{"formula": "AlVSbO6", "sg": "P42nm", "xc": "r²SCAN+U and HSE06", "remark": "signs depend on the cell's orientation", "piezoelectric coefficient d15 [pC/N]": -1.3, "piezoelectric coefficient d31 [pC/N]": -0.2, "piezoelectric coefficient d33 [pC/N]": 0.7}
{"formula": "ZnFeO(PO4)", "sg": "Cc", "xc": "r²SCAN+U and HSE06", "remark": "signs depend on the cell's orientation", "piezoelectric coefficient d31 [pC/N]": -1.2, "piezoelectric coefficient d32 [pC/N]": 4.8, "piezoelectric coefficient d33 [pC/N]": -13.4, "piezoelectric coefficient d35 [pC/N]": 15.3}
{"formula": "rhombohedral Ni2ScAsO6", "sg": "R3, #146", "xc": "r²SCAN+U and HSE06", "remark": "signs depend on the cell's orientation", "piezoelectric coefficient d11 [pC/N]": -1.1, "piezoelectric coefficient d14 [pC/N]": 0.4, "piezoelectric coefficient d15 [pC/N]": 5.6, "piezoelectric coefficient d22 [pC/N]": 1.4, "piezoelectric coefficient d31 [pC/N]": 0.3, "piezoelectric coefficient d33 [pC/N]": 1.1}
{"formula": "monoclinic TlV5S8", "sg": "Cm, #8", "xc": "r²SCAN and PBEsol+U", "remark": "signs depend on the cell's orientation", "piezoelectric coefficient d31 [pC/N]": 1.2, "piezoelectric coefficient d32 [pC/N]": 0.3, "piezoelectric coefficient d33 [pC/N]": -1.0, "piezoelectric coefficient d35 [pC/N]": -3.4}
{"formula": "monoclinic Zr2Se3S3", "sg": "Pm, #6", "xc": "r²SCAN+rVV10 and r²SCAN", "remark": "signs depend on the cell's orientation", "piezoelectric coefficient d11 [pC/N]": 2.1, "piezoelectric coefficient d12 [pC/N]": -0.1, "piezoelectric coefficient d13 [pC/N]": -0.7, "piezoelectric coefficient d15 [pC/N]": 2.2, "piezoelectric coefficient d24 [pC/N]": 2.4, "piezoelectric coefficient d26 [pC/N]": -0.2}
{"formula": "MgMnO(PO4)", "sg": "Cc", "xc": "r²SCAN+U and HSE06", "remark": "signs depend on the cell's orientation", "piezoelectric coefficient d31 [pC/N]": -3.3, "piezoelectric coefficient d32 [pC/N]": 3.4, "piezoelectric coefficient d33 [pC/N]": -4.6, "piezoelectric coefficient d35 [pC/N]": 3.3}
{"formula": "triclinic IrSi3P2", "sg": "P1, #1", "xc": "r2SCAN", "remark": "signs depend on the cell's orientation", "piezoelectric coefficient d31 [pC/N]": 0.0, "piezoelectric coefficient d32 [pC/N]": 0.0, "piezoelectric coefficient d33 [pC/N]": -0.4, "piezoelectric coefficient d34 [pC/N]": 0.0, "piezoelectric coefficient d35 [pC/N]": -0.4, "piezoelectric coefficient d36 [pC/N]": -0.2}
{"formula": "tetragonal Cu6TaNbTe8", "sg": "P-4m2, #115", "xc": "r²SCAN+rVV10 and r²SCAN", "remark": "signs depend on the cell's orientation", "piezoelectric coefficient d15 [pC/N]": -3.8, "piezoelectric coefficient d31 [pC/N]": -1.9}